DFT results

| Crystal | Case | Method | Remark | Ea(from adsorbed state, 400 °C) in the Arrhenius rate law [eV] | log10 of the forward rate constant from the adsorbed state (s⁻¹) at 400 °C | log10 of the backward rate constant (s⁻¹) at 400 °C | log10 of the reactive sticking probability at 400 °C |
|---|---|---|---|---|---|---|---|
| a-SiO2 with an OH site density of 4.1 sites/nm² | reaction O-H* + MoO2Cl2 → O-MoO2Cl* + HCl at a full inhibitor layer of trimethoxy(propyl)silane (bound by Si(nPr)(OMe)3 + H* → SiC5H13O2* + CH4O; 2.8 per nm²), 1.45 nm² surface unit cell, gas-phase pressure of 10 Pa | transition-state theory on ωB97M-V//r²SCAN+rVV10 | not checked against measurements; one patch of a glass that a learned potential made; the slab has a lower form; with estimated vibrations | 1.13 | 2.9 | 11.7 | -11.2 |